{"compound": "Cd2SiO4", "space_group": "Pbam", "system": "(010) surface, 9.7 Å film", "method": "DFT-LDA", "CBM depth below vacuum [eV]": 4.76}
{"compound": "MgO(001)", "system": "slab thickness = 12.6 Å", "method": "HSE06 hybrid DFT", "CBM depth below vacuum [eV]": 1.37, "observed": "MgO (Fm-3m): electron affinity = 1 eV"}
{"compound": "AlBN2(11-20)", "space_group": "#156", "system": "slab thickness = 7.1 Å", "method": "r2SCAN+rVV10", "CBM depth below vacuum [eV]": 2.26}
{"compound": "NaAlAsI(110)", "space_group": "#69", "system": "slab thickness = 5.9 Å", "method": "HSE06@PBE", "CBM depth below vacuum [eV]": 3.48}